DFT results

| Crystal | System | Theory | Remark | Shortest bond from adsorbate H to surface Mo [Å] |
|---|---|---|---|---|
| SiH2(NHtBu)2 adsorbed on Mo(110), with half a layer of O in threefold hollows (2×1) | molecular adsorption, coverage 0.55 nm⁻² | vdW-DF2 | at best metastable, as a reacted form is lower in r2SCAN+rVV10 | 2.02 |